Calculated properties

one-shot HSE06 on r²SCAN+rVV10 orbitals and geometries gives a suspended 6-cation-layer-thick TiO2 membrane cut parallel to the (101) plane of anatase (I41/amd) (1 Ba_Ti and 1 V_O in a bare 2×1 cell of 39 Å², dopants in the first subsurface cation layer) (remark: not checked against measurements; the k-mesh can miss a band edge) an ionisation energy at the face closer to the dopants of 8.66 eV and an ionization potential on the side away from the dopants of 8.39 eV.
HSE06 on r²SCAN+rVV10 geometries gives a free-standing slab model of the (010) surface of polar orthorhombic Pmn2_1 HfO2 containing 6 cation layers (H2O adsorbed on both surfaces at 2 per 26 Å² each, indexed to lattice parameters 3.4, 5.1 and 3.8 Å) (remark: not checked against measurements; sensitive to the arrangement of H; the k-mesh can miss a band edge) a mean ionization potential (IP) of the top and bottom surfaces of 7.24 eV, a χ (mean of both faces) of 1.23 eV and a calculated VBM–CBM gap (counting any surface states) of 6.00 eV.
r²SCAN+rVV10 predicts that a freestanding (-111)-oriented monoclinic ZrO2 (P21/c) thin film with a thickness of 6 cation layers (2 H2O per side, doping 2 Al_Zr and 1 V_O per 44 Å² cell, dopants in the top cation layer) (remark: not checked against measurements; includes a lasting rearrangement of the host; sensitive to the arrangement of H; the k-mesh can miss a band edge) has an ionisation energy at the face closer to the dopants of 5.88 eV, an ionization potential on the side away from the dopants of 6.61 eV, an electron affinity of the surface near the dopants of 1.67 eV, a depth of the conduction band minimum below the vacuum level of the far face of 2.40 eV and a calculated VBM–CBM gap (counting any surface states) of 4.21 eV.
r²SCAN+rVV10 gives a suspended 6-cation-layer-thick TiO2 membrane cut parallel to the (101) plane of anatase (I41/amd) ((2×1) surface supercell, unpassivated, 1 Ta_Ti + 1 N_O per 39 Å², dopants in the top cation layer) (remark: not checked against measurements; the k-mesh can miss a band edge) an ionisation energy at the face closer to the dopants of 7.46 eV, an ionization potential on the side away from the dopants of 7.55 eV, an electron affinity of the surface near the dopants of 4.99 eV, a depth of the conduction band minimum below the vacuum level of the far face of 5.08 eV and a calculated VBM–CBM gap (counting any surface states) of 2.47 eV.
r²SCAN+rVV10 gives a freestanding (001)-oriented monoclinic Hf0.5Zr0.5O2 (P21/c) thin film with a thickness of 6 cation layers (alternating Hf and Zr planes, 4 H2O adsorbed per 27 Å² cell on each surface) (remark: not checked against measurements; some molecules are loosely bound and turn easily; sensitive to the arrangement of H; the k-mesh can miss a band edge) an ionisation potential referenced to the lower of the two faces' vacuum levels of 6.75 eV and a lower-vacuum-level-side electron affinity of 2.36 eV.
r²SCAN+rVV10 gives a free-standing (011) slab of polar orthorhombic (Pca21) ZrO2 with 8 cation layers (polar c direction, ε_∥ = -3% (biaxial), both faces bare) (remark: the same calculation in HSE06 missed its lab check; it may have no barrier to the lower form; only metastable; the k-mesh can miss a band edge) an IP (bulk VBM, P⁺ surface) of 6.48 eV and an IP (bulk VBM, P⁻ surface) of 7.76 eV.
one-shot HSE06 on r²SCAN+rVV10 orbitals and geometries gives a free-standing (010) film of 6 cation layers cut from polar orthorhombic (Pca21) Hf0.5Zr0.5O2 (polar axis c, Hf and Zr in alternate planes, 2×1 cell, bare, doped with 2 Gd for Hf and 1 O vacancy per 53 Å² cell, dopants in the second cation layer) (remark: not checked against measurements; includes a move of the O vacancy to the surface; the k-mesh can miss a band edge; 4f levels left out) an ionisation energy at the face closer to the dopants of 8.05 eV, an ionization potential on the side away from the dopants of 8.85 eV, an electron affinity of the surface near the dopants of 2.70 eV, a depth of the conduction band minimum below the vacuum level of the far face of 3.50 eV and a calculated VBM–CBM gap (counting any surface states) of 5.35 eV.
r²SCAN+rVV10 predicts that a free-standing (-111) film of 6 cation layers cut from monoclinic (P21/c) ZrO2 (bare, doped with 1 Y for Zr and 1 interstitial H per 44 Å² cell, dopants in the second cation layer) (remark: not checked against measurements; the k-mesh can miss a band edge) has an ionisation energy at the face closer to the dopants of 6.77 eV, an ionization potential on the side away from the dopants of 6.69 eV, an electron affinity of the surface near the dopants of 2.99 eV, a depth of the conduction band minimum below the vacuum level of the far face of 2.91 eV and a calculated VBM–CBM gap (counting any surface states) of 3.78 eV.
r²SCAN+rVV10 gives a free-standing (111) film of 6 cation layers cut from monoclinic (P21/c) ZrO2 (bare, doped with 2 La for Zr and 1 O vacancy per 49 Å² cell, dopants in the middle layers) (remark: not checked against measurements; the k-mesh can miss a band edge) an ionization potential (IP) at the face with the higher vacuum level of 7.09 eV, an ionisation potential referenced to the lower of the two faces' vacuum levels of 6.63 eV, a depth of the conduction band minimum below the higher of the two surface vacuum levels of 3.35 eV, a lower-vacuum-level-side electron affinity of 2.90 eV and a calculated VBM–CBM gap (counting any surface states) of 3.74 eV.
one-shot HSE06 on r²SCAN+rVV10 orbitals and geometries predicts that a free-standing (101) film of 6 cation layers cut from anatase (I41/amd) TiO2 (2×1 cell, bare, doped with 1 Ce for Ti per 39 Å² cell, dopants in the second cation layer) (remark: not checked against measurements; the k-mesh can miss a band edge) has an ionisation energy at the face closer to the dopants of 8.38 eV and an ionization potential on the side away from the dopants of 8.39 eV.
one-shot HSE06 on r²SCAN+rVV10 orbitals and geometries gives a free-standing (001) film of 6 cation layers cut from monoclinic (P21/c) Hf0.5Zr0.5O2 (Hf and Zr in alternate planes, 2×1 cell, bare, doped with 1 Sr for Hf and 1 O vacancy per 53 Å² cell, dopants in the middle layers) (remark: not checked against measurements; the k-mesh can miss a band edge) an I_P at the higher-vacuum-level face (pre-doping) of 8.04 eV, a surface ionization energy, face with the lower undoped-film vacuum level of 8.12 eV, an electron affinity of the surface that had the higher vacuum level before doping of 3.29 eV, a χ at the face whose vacuum level was lower before doping of 3.38 eV and a calculated VBM–CBM gap (counting any surface states) of 4.75 eV.
one-shot HSE06 on r²SCAN+rVV10 orbitals and geometries predicts that a free-standing (101) film of 6 cation layers cut from rutile (P42/mnm) GeO2 (2×1 cell, with 1 × (O replaced by 2 F) on each face per 46 Å² cell) (remark: this method missed its lab check; the k-mesh can miss a band edge) has a bulk-referenced ionization potential (average of the two surfaces) of 10.17 eV.